HoB6 (Pm-3m): theory against experiment

C11
- calculated, r2SCAN: 485 GPa
- expt.: 470 GPa (single crystal, 200 K, ultrasonic)

C44
- calculated, r2SCAN: 34.1 GPa
- expt.: 31 GPa (single crystal, 200 K, ultrasonic)

Density
- calculated, r2SCAN: 5.63 g/cm³
- expt.: 5.554 g/cm³ (X-ray density, nominal MB6, X-ray lattice constants)